First-principles data

At the r²SCAN+rVV10 level, Rb2BrF (No. 129) shows an average Bader charge of Rb of 0.86 e, an average Bader charge of Br of -0.84 e and an average Bader charge of F of -0.88 e.

At the DFT (r2SCAN) level, Y3IrCu2Al3 (No. 189) shows an average Bader charge of Y of 1.60 e, an average Bader charge of Ir of -4.17 e, an average Bader charge of Cu of -1.67 e and an average Bader charge of Al of 0.91 e.

According to r²SCAN+U, Na2Cu2B12O21 (No. 15) has an average Bader charge of Na of 0.91 e, an average Bader charge of Cu of 1.30 e, an average Bader charge of B of 2.43 e and an average Bader charge of O of -1.60 e.

According to r²SCAN+U, Ca2VO4 (No. 14) has an average Bader charge of Ca of 1.59 e, an average Bader charge of V of 2.04 e and an average Bader charge of O of -1.31 e.

At the DFT (r2SCAN) level, V2CrSi (No. 40) shows an average Bader charge of V of 0.63 e, an average Bader charge of Cr of 0.02 e and an average Bader charge of Si of -1.28 e.

At the r²SCAN+rVV10 level, Cs5O2 (No. 15) shows an average Bader charge of Cs of 0.58 e and an average Bader charge of O of -1.44 e.

At the DFT (r2SCAN) level, Ti3MoIr2 (Cmmm) shows an average Bader charge of Ti of 1.42 e, an average Bader charge of Mo of -0.72 e and an average Bader charge of Ir of -1.77 e.

At the DFT (r2SCAN) level, Cs2PbV2O7 (No. 166) shows an average Bader charge of Cs of 0.89 e, an average Bader charge of Pb of 1.53 e, an average Bader charge of V of 2.23 e and an average Bader charge of O of -1.11 e.

At the DFT (r2SCAN) level, Ba2AuIn2 (Amm2) shows an average Bader charge of Ba of 1.19 e, an average Bader charge of Au of -1.10 e and an average Bader charge of In of -0.64 e.

At the DFT (r2SCAN) level, Pd5Se2 (No. 15) shows an average Bader charge of Pd of 0.06 e and an average Bader charge of Se of -0.15 e.

According to DFT (r2SCAN), Hf2TiIr3 (No. 71) has an average Bader charge of Hf of 1.77 e, an average Bader charge of Ti of 1.59 e and an average Bader charge of Ir of -1.71 e.

At the r²SCAN+U level, CrWO4 (No. 65) shows an average Bader charge of Cr of 1.93 e, an average Bader charge of W of 2.91 e and an average Bader charge of O of -1.21 e.

At the DFT (r2SCAN) level, Na(O2)4 (R-3m) shows an average Bader charge of Na of 0.90 e and an average Bader charge of O of -0.11 e.

At the DFT (r2SCAN) level, Pd3Se (No. 63) shows an average Bader charge of Pd of 0.04 e and an average Bader charge of Se of -0.13 e.

According to DFT (r2SCAN), Au2Zn2In (No. 127) has an average Bader charge of Au of -0.73 e, an average Bader charge of Zn of 0.51 e and an average Bader charge of In of 0.46 e.

At the DFT (r2SCAN) level, K3PbIrO6 (No. 167) shows an average Bader charge of K of 0.86 e, an average Bader charge of Pb of 1.74 e, an average Bader charge of Ir of 2.06 e and an average Bader charge of O of -1.06 e.

According to r²SCAN+rVV10, C20H26FNO2 (No. 1) has an average Bader charge of C of 0.19 e, an average Bader charge of H of 0.02 e, an average Bader charge of O of -1.18 e, an average Bader charge of N of -1.23 e and an average Bader charge of F of -0.65 e.

According to r²SCAN+rVV10, Tl4ScCl7 (C2/m) has an average Bader charge of Tl of 0.74 e, an average Bader charge of Sc of 2.01 e and an average Bader charge of Cl of -0.71 e.

At the DFT (r2SCAN) level, Mg2Pt3Sb (No. 166) shows an average Bader charge of Mg of 1.63 e, an average Bader charge of Pt of -1.21 e and an average Bader charge of Sb of 0.38 e.

At the DFT (r2SCAN) level, LaNb(PO4)2(SO4) (No. 9) shows an average Bader charge of La of 2.36 e, an average Bader charge of Nb of 2.98 e, an average Bader charge of P of 3.89 e, an average Bader charge of S of 4.14 e and an average Bader charge of O of -1.44 e.

At the DFT (r2SCAN) level, SrTiPd2 (No. 123) shows an average Bader charge of Sr of 1.23 e, an average Bader charge of Ti of 1.49 e and an average Bader charge of Pd of -1.36 e.

At the DFT (r2SCAN) level, Sr2PbSnO6 (P21/c) shows an average Bader charge of Sr of 1.63 e, an average Bader charge of Pb of 2.14 e, an average Bader charge of Sn of 2.55 e and an average Bader charge of O of -1.32 e.

According to r²SCAN+U+rVV10, NaCuNpBr6 (No. 163) has an average Bader charge of Na of 0.88 e, an average Bader charge of Cu of 0.61 e, an average Bader charge of Np of 2.15 e and an average Bader charge of Br of -0.60 e.

At the DFT (r2SCAN) level, MgCu4Bi (No. 216) shows an average Bader charge of Mg of 1.58 e, an average Bader charge of Cu of -0.34 e and an average Bader charge of Bi of -0.24 e.